Simulation summary

According to SevenNet-0 (machine-learned potential), the neutral point defect V_Ba (next to 4 H) in tetragonal Ba8H2OSb4 in I4/mmm (30-atom cell, from the pure elements) has an energy of formation of 1.8 eV.
According to r²SCAN, the (11-20) surface of trigonal Ca3GaZn2 in P-3m1 (7.7 Å film) has a mean density of states in a window of roughly ±0.2 eV centred on E_F of 0.721 states/eV per atom.
At the TM level, the (11-20) surface of rhombohedral Ba4BrHN2 in R-3m (10.0 Å film) shows an E_vac − E_CBM of 1.4 eV.
According to SevenNet-0 (machine-learned potential), the neutral point defect O_i in tetragonal Bi3Pd12Zr in P4/mmm (32-atom cell, from the pure elements) has an energy of formation of -0.2 eV.
At the r²SCAN level, the neutral point defect In_i in rhombohedral Al2As7GaIn4 in R3m (42-atom cell, from the pure elements) (remark: doubtful) shows an energy of formation of 2.6 eV.
According to AM05, the point defect Ga_Ge in hexagonal GeSi2 in P63/mmc (1 in 12) (remark: doubtful: it includes the strain energy of another functional's geometry) has a substitution energy E_sub of 0.2 eV.
At the HSEsol level, the (010) surface of monoclinic CdCu2Se3SiTe in Cm (4.1 Å film) shows an E_vac − E_CBM of 3.7 eV.
According to GGA-PBEsol, the (101) surface of tetragonal AcAsOZn in P4/nmm (7.6 Å film) has a computed bandgap of 0.8 eV.
According to DFT-LDA, the neutral point defect V_Ga (next to 3 P) in trigonal Ga4NP2Sb in P3m1 (32-atom cell) has a mean density of states in a window of roughly ±0.4 eV centred on E_F of 0.149 states/eV per atom.
According to r²SCAN+D3(BJ)-ATM+SOC, β-tungsten diphosphide has a mean density of states in a window of roughly ±0.4 eV centred on E_F of 0.173 states/eV per atom.
According to SevenNet-0 (machine-learned potential), tetragonal CoRu3Sc4 in I4/mmm has a formation energy per atom of -0.5 eV per atom.
According to r²SCAN, tetragonal AlCr2Mn3 in P4/mmm has a K_0 of 251 GPa.